Computed values

amorphous Ga-Zn oxide (Ga:Zn = 1:1), Zn atom (bonded to 4 O; 3.31 Å from the defect) at interstitial H (charge -1; as H on metal; nearest metals Zn at 1.7 Å, Zn at 1.8 Å, Ga at 2.5 Å, Zn at 3.1 Å and Ga at 3.3 Å) | HSE06 on r²SCAN geometries (remark: such values missed their lab check; a learned potential made the glass; usually not the lowest form at this charge) | ⁶⁷Zn quadrupole coupling C_Q (eQV_zz/h) -26.2 MHz
amorphous In-Ga-Zn oxide (In:Ga:Zn = 1:3:2), Zn atom (bonded to 5 O at 1.94 to 2.25 Å), defect-free, quenched sample 1 | HSE06 on r²SCAN geometries (remark: such values missed their lab check; a learned potential made the glass) | ⁶⁷Zn quadrupole coupling C_Q (eQV_zz/h) -21.4 MHz
a-GaZnO (Ga:Zn = 1:5), Zn atom (neighbours O at 1.82, 1.89 and 1.95 Å; nearest metal Ga at 2.66 Å; 2.43 Å from the defect) at an O vacancy (charge +2; the missing O was bonded to 4 Zn; nearest metals Zn at 2.4 Å, Zn at 2.5 Å, Zn at 2.5 Å, Zn at 2.7 Å and Zn at 3.6 Å) | HSE06 on r²SCAN geometries (remark: such values missed their lab check; a learned potential made the glass) | ⁶⁷Zn quadrupole coupling C_Q (eQV_zz/h) 53.7 MHz | electric field gradient asymmetry parameter 0.67
amorphous In-Zn oxide (In:Zn = 1:5), Zn atom (bonded to 4 O; 4.00 Å from the defect) at an O vacancy (charge 0; the missing O was bonded to 4 Zn; nearest metals Zn at 1.7 Å, Zn at 1.9 Å, Zn at 2.1 Å, Zn at 2.8 Å and Zn at 2.9 Å) | LAK on r²SCAN geometries (remark: such values missed their lab check; a learned potential made the glass; it may ionize in a larger cell) | ⁶⁷Zn quadrupole coupling C_Q (eQV_zz/h) 15.5 MHz
low-density a-InGaZnO4 model with ρ = 5.24 g·cm⁻³, Zn atom (bonded to 4 O; 3.72 Å from the defect) at an O vacancy (charge +2; the missing O was bonded to 2 Ga and 1 Zn; nearest metals Ga at 1.8 Å, Ga at 2.0 Å, Zn at 2.3 Å, Zn at 3.0 Å and Zn at 3.7 Å) | r2SCAN (remark: such values missed their lab check; a learned potential made the glass; includes a lasting rearrangement of the glass) | ⁶⁷Zn quadrupole coupling C_Q (eQV_zz/h) -16.2 MHz | electric field gradient asymmetry parameter 0.32
amorphous In-Ga-Zn-O (In:Ga:Zn = 1:3:6), Zn atom (bonded to 3 O; 2.52 Å from the defect) at interstitial H (charge -1; as a hydroxyl; nearest metals Zn at 2.4 Å, Zn at 2.5 Å, Ga at 2.8 Å, Ga at 2.9 Å and Zn at 2.9 Å) | r2SCAN (remark: such values missed their lab check; a learned potential made the glass; it may ionize in a larger cell; metals trap two of the electrons, and in HSE06 such forms are almost never as stable as charge +1) | ⁶⁷Zn quadrupole coupling C_Q (eQV_zz/h) -21.0 MHz | electric field gradient asymmetry parameter 0.31
amorphous In-Ga-Zn-O (In:Ga:Zn = 1:1:2), Zn atom (bonded to 4 O; 3.58 Å from the defect) at an O vacancy (charge +2; the missing O was bonded to 1 In, 1 Ga and 2 Zn; nearest metals Zn at 1.7 Å, In at 2.3 Å, Ga at 2.5 Å, Zn at 3.1 Å and Zn at 3.3 Å) | r2SCAN (remark: such values missed their lab check; a learned potential made the glass; includes a lasting rearrangement of the glass) | ⁶⁷Zn quadrupole coupling C_Q (eQV_zz/h) 24.1 MHz | electric field gradient asymmetry parameter 0.19
amorphous In-Ga-Zn-O (In:Ga:Zn = 1:4:1), Zn atom (bonded to 4 O at 1.92 to 2.46 Å), quenched, defect-free, sample ID 1 | LAK on r²SCAN geometries (remark: such values missed their lab check; a learned potential made the glass; the sign means little, as η is near 1) | ⁶⁷Zn quadrupole coupling C_Q (eQV_zz/h) 35.5 MHz
amorphous In-Ga-Zn oxide (In:Ga:Zn = 5:1:6), Zn atom (bonded to 4 O at 1.95 to 2.00 Å) (the lower in coupling of 2 such), defect-free, quenched sample 1 | HSE06 on r²SCAN geometries (remark: such values missed their lab check; a learned potential made the glass) | ⁶⁷Zn quadrupole coupling C_Q (eQV_zz/h) -8.0 MHz
a-GaZnO (Ga:Zn = 1:2), Zn atom (bonded to 4 O; 3.48 Å from the defect) at an O vacancy (charge +2; the missing O was bonded to 2 Ga and 2 Zn; nearest metals Zn at 1.6 Å, Zn at 2.1 Å, Ga at 2.4 Å, Ga at 2.9 Å and Zn at 3.1 Å) | HSE06 on r²SCAN geometries (remark: such values missed their lab check; a learned potential made the glass; includes a lasting rearrangement of the glass) | ⁶⁷Zn quadrupole coupling C_Q (eQV_zz/h) 28.9 MHz
a-InZnO (In:Zn = 1:3), Zn atom (bonded to 5 O; 2.57 Å from the defect) at interstitial H (charge +1; as a hydroxyl; nearest metals Zn at 2.3 Å, Zn at 2.4 Å, Zn at 2.4 Å, Zn at 2.6 Å and Zn at 2.6 Å) | LAK on r²SCAN geometries (remark: such values missed their lab check; a learned potential made the glass) | ⁶⁷Zn quadrupole coupling C_Q (eQV_zz/h) -26.9 MHz
a-InZnO (In:Zn = 1:2), Zn atom (bonded to 4 O; 3.30 Å from the defect) at an O vacancy (charge 0; the missing O was bonded to 2 In and 3 Zn; nearest metals Zn at 2.0 Å, In at 2.0 Å, Zn at 2.1 Å, In at 2.2 Å and Zn at 2.5 Å) | r2SCAN (remark: such values missed their lab check; a learned potential made the glass; it may ionize in a larger cell) | ⁶⁷Zn quadrupole coupling C_Q (eQV_zz/h) -21.7 MHz | electric field gradient asymmetry parameter 0.56